crystal; space group; system; theory; frequency of the lowest Γ-point optical mode (negative values denote imaginary frequencies) [cm-1]
Ga3Al3As2Sb4; P3m1, #156; -; DFT (r2SCAN); 33.03
CrNi2; Immm, #71; on the lattice of MoNi2; DFT-PBEsol; 155.8